DFT results

At the r2SCAN+rVV10//rev-vdW-DF2 level, solid In(Me)3 (molecular crystal, space group R3) (remark: the same calculation in rev-vdW-DF2 missed its lab check on differences between like compounds; melting and decomposition are ignored; a very soft mode may overstate the entropy and pressure) shows a log₁₀(P_sat/Pa) at -75 °C of -4.3, a log₁₀(P_sat/Pa) at -25 °C of -0.5, a log₁₀(P_sat/Pa) at 25 °C of 2.0 and an equilibrium sublimation temperature at p = 1 Torr of 301 K.

According to rev-vdW-DF2, solid Zr(C7H7)(C5H5) (C7H7 has SMILES C1=CC=C[CH-]C=C1) (orthorhombic molecular crystal, Pnma (No. 62), Z = 4) (remark: this method missed its lab check on differences between like compounds; melting and decomposition are ignored; this method overstates metal-organics' vapor pressures, on average over tenfold; a very soft mode may overstate the entropy and pressure; this functional's sublimation energies depend on the pseudopotentials) has a log₁₀(P_sat/Pa) at 25 °C of -2.6, a log₁₀(P_sat/Pa) at 75 °C of 0.0, a log₁₀(P_sat/Pa) at 125 °C of 1.8, a log₁₀(P_sat/Pa) at 175 °C of 3.3 and an equilibrium sublimation temperature at p = 1 Torr of 407 K.

According to r2SCAN+rVV10//rev-vdW-DF2, solid Zr2(C6H15NSi)2(NMe2)4 (C6H15NSi has SMILES CC(C)(C)[Si](C)(C)[N-2]) (crystal of discrete molecules packed in P21/c, 2 f.u. in the primitive cell) (remark: the same calculation in rev-vdW-DF2 missed its lab check on differences between like compounds; melting and decomposition are ignored; a very soft mode may overstate the entropy and pressure) has a log₁₀(P_sat/Pa) at 25 °C of -7.5, a log₁₀(P_sat/Pa) at 100 °C of -1.9, a log₁₀(P_sat/Pa) at 150 °C of 0.7, a log₁₀(P_sat/Pa) at 200 °C of 2.7 and an equilibrium sublimation temperature at p = 1 Torr of 458 K.

At the r2SCAN+rVV10//rev-vdW-DF2 level, solid Ru(C5H4Me)(CO)2Cl (crystal of discrete molecules packed in P21/c, 4 f.u. in the primitive cell) (remark: the same calculation in rev-vdW-DF2 missed its lab check on differences between like compounds; melting and decomposition are ignored) shows a log₁₀(P_sat/Pa) at 25 °C of -2.6, a log₁₀(P_sat/Pa) at 50 °C of -1.2, a log₁₀(P_sat/Pa) at 100 °C of 1.0, a log₁₀(P_sat/Pa) at 150 °C of 2.7 and an equilibrium sublimation temperature at p = 1 Torr of 404 K.

At the r2SCAN-D4//rev-vdW-DF2 level, solid Cu(thd)2 (crystal of discrete molecules packed in P21/c, 2 f.u. in the primitive cell) (remark: the same calculation in rev-vdW-DF2 missed its lab check on differences between like compounds; melting and decomposition are ignored; this method overstates metal-organics' vapor pressures, on average over tenfold; a very soft mode may overstate the entropy and pressure) shows a log₁₀(P_sat/Pa) at 25 °C of -3.7, a log₁₀(P_sat/Pa) at 125 °C of 2.1, a log₁₀(P_sat/Pa) at 175 °C of 4.0, a log₁₀(P_sat/Pa) at 225 °C of 5.5 and an equilibrium sublimation temperature at p = 1 Torr of 399 K.

According to r2SCAN-D4//rev-vdW-DF2, crystalline Ga2Br6 (crystal of discrete molecules packed in P21/c, 2 f.u. in the primitive cell) (remark: the same calculation in rev-vdW-DF2 missed its lab check on differences between like compounds; melting and decomposition are ignored; a very soft mode may overstate the entropy and pressure) has a log₁₀(P_sat/Pa) at 25 °C of 0.9, a log₁₀(P_sat/Pa) at 50 °C of 2.1, a log₁₀(P_sat/Pa) at 100 °C of 3.9, a log₁₀(P_sat/Pa) at 150 °C of 5.3 and an equilibrium sublimation temperature at p = 1 Torr of 324 K.

At the r2SCAN-D4//rev-vdW-DF2 level, solid Zn2(C7H16NO)2(Et)2 (C7H16NO has SMILES CN(C)CCC(C)(C)[O-]) (crystal of discrete molecules packed in P21/c, 2 f.u. in the primitive cell) (remark: the same calculation in rev-vdW-DF2 missed its lab check on differences between like compounds; melting and decomposition are ignored; this method overstates metal-organics' vapor pressures, on average over tenfold) shows a log₁₀(P_sat/Pa) at 25 °C of -1.2, a log₁₀(P_sat/Pa) at 100 °C of 2.7, a log₁₀(P_sat/Pa) at 150 °C of 4.5, a log₁₀(P_sat/Pa) at 200 °C of 5.9 and an equilibrium sublimation temperature at p = 1 Torr of 360 K.

According to rev-vdW-DF2, solid Ga(C7H9N)Cl2H (C7H9N has SMILES Cc1cncc(C)c1) (molecular crystal, space group P21/c, 4 formula units per primitive cell) (remark: this method missed its lab check on differences between like compounds; melting and decomposition are ignored; this method overstates metal-organics' vapor pressures, on average over tenfold; this functional's sublimation energies depend on the pseudopotentials) has a log₁₀(P_sat/Pa) at 25 °C of -3.4, a log₁₀(P_sat/Pa) at 100 °C of 0.6, a log₁₀(P_sat/Pa) at 150 °C of 2.4, a log₁₀(P_sat/Pa) at 200 °C of 3.9 and an equilibrium sublimation temperature at p = 1 Torr of 414 K.

At the r2SCAN+rVV10//rev-vdW-DF2 level, solid Mo(C4H6)3 (C4H6 has SMILES C=CC=C) (type: molecular crystal, space group: P63/m, Z (primitive): 2, model: ordered (actual crystal disordered)) (remark: the same calculation in rev-vdW-DF2 missed its lab check on differences between like compounds; melting and decomposition are ignored) shows a log₁₀(P_sat/Pa) at 25 °C of -2.3, a log₁₀(P_sat/Pa) at 75 °C of 0.1, a log₁₀(P_sat/Pa) at 125 °C of 1.8, a log₁₀(P_sat/Pa) at 175 °C of 3.2 and an equilibrium sublimation temperature at p = 1 Torr of 408 K.

According to r2SCAN+rVV10//rev-vdW-DF2, solid Al2(NEt2)2(tBu)2Cl2 (molecular crystal, space group P-1, 1 formula unit per primitive cell, hypothetical packing copied from the Ga analogue) (remark: the same calculation in rev-vdW-DF2 missed its lab check on differences between like compounds; melting and decomposition are ignored) has a log₁₀(P_sat/Pa) at 25 °C of -6.9, a log₁₀(P_sat/Pa) at 150 °C of 0.2, a log₁₀(P_sat/Pa) at 200 °C of 2.0, a log₁₀(P_sat/Pa) at 250 °C of 3.4 and an equilibrium sublimation temperature at p = 1 Torr of 479 K.

According to r2SCAN+rVV10//rev-vdW-DF2, solid Zn2(C5Me5)2 (crystal of discrete molecules packed in P-1, 2 f.u. in the primitive cell) (remark: the same calculation in rev-vdW-DF2 missed its lab check on differences between like compounds; melting and decomposition are ignored; a very soft mode may overstate the entropy and pressure) has a log₁₀(P_sat/Pa) at 25 °C of -5.8, a log₁₀(P_sat/Pa) at 100 °C of -1.0, a log₁₀(P_sat/Pa) at 150 °C of 1.3, a log₁₀(P_sat/Pa) at 200 °C of 3.0 and an equilibrium sublimation temperature at p = 1 Torr of 446 K.

According to r2SCAN+rVV10//rev-vdW-DF2, solid Sb4O6 (SMILES [O]1[Sb]2[O][Sb]3[O][Sb]1[O][Sb]([O]2)[O]3) (molecular crystal, space group Fd-3m, 2 formula units per primitive cell) (remark: the same calculation in rev-vdW-DF2 missed its lab check on differences between like compounds; melting and decomposition are ignored) has a log₁₀(P_sat/Pa) at 25 °C of -24.2, a log₁₀(P_sat/Pa) at 550 °C of 0.7, a log₁₀(P_sat/Pa) at 600 °C of 1.5, a log₁₀(P_sat/Pa) at 650 °C of 2.2 and an equilibrium sublimation temperature at p = 1 Torr of 920 K.

According to rev-vdW-DF2, solid Ni(C12H28NP2SeTe)2 (C12H28NP2SeTe has SMILES CC(C)P(=[Se])(N=P([Te-])(C(C)C)C(C)C)C(C)C) (molecular crystal in the P-1 structure, primitive cell of 1 formula unit) (remark: this method missed its lab check on differences between like compounds; melting and decomposition are ignored; this method overstates metal-organics' vapor pressures, on average over tenfold; a very soft mode may overstate the entropy and pressure; this functional's sublimation energies depend on the pseudopotentials) has a log₁₀(P_sat/Pa) at 25 °C of -18.0, a log₁₀(P_sat/Pa) at 300 °C of 0.4, a log₁₀(P_sat/Pa) at 350 °C of 2.0, a log₁₀(P_sat/Pa) at 400 °C of 3.3 and an equilibrium sublimation temperature at p = 1 Torr of 628 K.

At the r2SCAN+rVV10//rev-vdW-DF2 level, solid C12H28O4Si (SMILES CC(C)O[Si](OC(C)C)(OC(C)C)OC(C)C) (crystal of discrete molecules packed in I41/a, 2 f.u. in the primitive cell) (remark: the same calculation in rev-vdW-DF2 missed its lab check on differences between like compounds; melting and decomposition are ignored) shows a log₁₀(P_sat/Pa) at 0 °C of -1.2, a log₁₀(P_sat/Pa) at 25 °C of 0.5, a log₁₀(P_sat/Pa) at 50 °C of 1.9, a log₁₀(P_sat/Pa) at 100 °C of 4.2 and an equilibrium sublimation temperature at p = 1 Torr of 327 K.

At the r2SCAN-D4//rev-vdW-DF2 level, crystalline SiH4 (molecular crystal, space group P212121, 4 formula units per primitive cell, hypothetical packing copied from the Ge analogue) (remark: the same calculation in rev-vdW-DF2 missed its lab check on differences between like compounds; melting and decomposition are ignored; the crystal has an imaginary mode) shows a log₁₀(P_sat/Pa) at -175 °C of 3.5, a log₁₀(P_sat/Pa) at -125 °C of 6.2, a log₁₀(P_sat/Pa) at 25 °C of 8.6 and an equilibrium sublimation temperature at p = 1 Torr of 84 K.

According to PBE0-D4//rev-vdW-DF2, solid Zr2(acac)2(OiPr)6 (molecular crystal in the P-1 structure, primitive cell of 1 formula unit) (remark: the same calculation in rev-vdW-DF2 missed its lab check on differences between like compounds; melting and decomposition are ignored; this method overstates metal-organics' vapor pressures, on average over tenfold; the volume may be wrong, to judge by measurements) has a log₁₀(P_sat/Pa) at 25 °C of -0.6, a log₁₀(P_sat/Pa) at 100 °C of 4.1, a log₁₀(P_sat/Pa) at 150 °C of 6.2, a log₁₀(P_sat/Pa) at 200 °C of 7.9 and an equilibrium sublimation temperature at p = 1 Torr of 338 K.

According to r2SCAN+rVV10//rev-vdW-DF2, solid Ti2(C4H10Se2)Cl8 (C4H10Se2 has SMILES CC[Se][Se]CC) (crystalline molecular solid of P3121 symmetry, 3 formula units per primitive unit cell) (remark: the same calculation in rev-vdW-DF2 missed its lab check on differences between like compounds; melting and decomposition are ignored) has a log₁₀(P_sat/Pa) at 25 °C of -7.0, a log₁₀(P_sat/Pa) at 175 °C of 0.8, a log₁₀(P_sat/Pa) at 225 °C of 2.3, a log₁₀(P_sat/Pa) at 275 °C of 3.6 and an equilibrium sublimation temperature at p = 1 Torr of 491 K.

At the rev-vdW-DF2 level, crystalline Mn(CO)5H (crystal of discrete molecules packed in C2/c, 4 f.u. in the primitive cell) (remark: this method missed its lab check on differences between like compounds; melting and decomposition are ignored; this method overstates metal-organics' vapor pressures, on average over tenfold; this functional's sublimation energies depend on the pseudopotentials) shows a log₁₀(P_sat/Pa) at -100 °C of -1.6, a log₁₀(P_sat/Pa) at -50 °C of 2.2, a log₁₀(P_sat/Pa) at 0 °C of 4.5, a log₁₀(P_sat/Pa) at 25 °C of 5.4 and an equilibrium sublimation temperature at p = 1 Torr of 222 K.

According to r2SCAN-D4//rev-vdW-DF2, solid In(CH2tBu)2(acac) (CH2tBu has SMILES CC(C)(C)[CH2-]) (molecular crystal, space group P-1, 2 formula units per primitive cell) (remark: the same calculation in rev-vdW-DF2 missed its lab check on differences between like compounds; melting and decomposition are ignored; this method overstates metal-organics' vapor pressures, on average over tenfold) has a log₁₀(P_sat/Pa) at 25 °C of -0.6, a log₁₀(P_sat/Pa) at 50 °C of 0.9, a log₁₀(P_sat/Pa) at 100 °C of 3.2, a log₁₀(P_sat/Pa) at 150 °C of 5.0 and an equilibrium sublimation temperature at p = 1 Torr of 348 K.

According to r2SCAN+rVV10//rev-vdW-DF2, solid Hf(C5H4SiMe3)(C7H7) (C5H4SiMe3 has SMILES C[Si](C)(C)c1cc[cH-]c1, C7H7 has SMILES C1=CC=C[CH-]C=C1) (hypothetical P21/c molecular crystal with 4 formula units in the primitive cell, packing taken from the Zr analog) (remark: the same calculation in rev-vdW-DF2 missed its lab check on differences between like compounds; melting and decomposition are ignored) has a log₁₀(P_sat/Pa) at 25 °C of -3.6, a log₁₀(P_sat/Pa) at 75 °C of -0.7, a log₁₀(P_sat/Pa) at 125 °C of 1.5, a log₁₀(P_sat/Pa) at 175 °C of 3.1 and an equilibrium sublimation temperature at p = 1 Torr of 417 K.

At the PBE0-D4//rev-vdW-DF2 level, solid Co(iPr-amd)2 (type: molecular crystal, space group: C2/c, Z (primitive): 2, model: ordered (actual crystal disordered)) (remark: the same calculation in rev-vdW-DF2 missed its lab check on differences between like compounds; melting and decomposition are ignored; this method overstates metal-organics' vapor pressures, on average over tenfold) shows a log₁₀(P_sat/Pa) at 25 °C of 3.0, a log₁₀(P_sat/Pa) at 75 °C of 5.4, a log₁₀(P_sat/Pa) at 125 °C of 7.2 and an equilibrium sublimation temperature at p = 1 Torr of 283 K.

At the rev-vdW-DF2 level, solid In(C7H13N2)(Me)2 (C7H13N2 has SMILES CN=C(C)C=C(C)[N-]C) (molecular crystal, space group P21212, hypothetical packing copied from the Al analogue) (remark: this method missed its lab check on differences between like compounds; melting and decomposition are ignored; this method overstates metal-organics' vapor pressures, on average over tenfold; the real compound may be bridged, and far less volatile; a very soft mode may overstate the entropy and pressure; this functional's sublimation energies depend on the pseudopotentials) shows a log₁₀(P_sat/Pa) at 25 °C of 0.0, a log₁₀(P_sat/Pa) at 75 °C of 2.3, a log₁₀(P_sat/Pa) at 125 °C of 4.1 and an equilibrium sublimation temperature at p = 1 Torr of 343 K.

At the r2SCAN+rVV10//rev-vdW-DF2 level, crystalline Zr(C5H5)2Cl2 (crystal of discrete molecules packed in P-1, 4 f.u. in the primitive cell) (remark: the same calculation in rev-vdW-DF2 missed its lab check on differences between like compounds; melting and decomposition are ignored) shows a log₁₀(P_sat/Pa) at 25 °C of -3.7, a log₁₀(P_sat/Pa) at 100 °C of 0.2, a log₁₀(P_sat/Pa) at 150 °C of 2.0, a log₁₀(P_sat/Pa) at 200 °C of 3.4 and an equilibrium sublimation temperature at p = 1 Torr of 427 K.

At the PBE0-D4//rev-vdW-DF2 level, crystalline HfI4 (chain structure, C2/c, Z = 4 (primitive cell)) (remark: the same calculation in rev-vdW-DF2 missed its lab check on differences between like compounds; melting and decomposition are ignored; the crystal's vibrations may need more k-points) shows a log₁₀(P_sat/Pa) at 25 °C of -6.6, a log₁₀(P_sat/Pa) at 150 °C of -0.3, a log₁₀(P_sat/Pa) at 200 °C of 1.3, a log₁₀(P_sat/Pa) at 250 °C of 2.6 and an equilibrium sublimation temperature at p = 1 Torr of 505 K.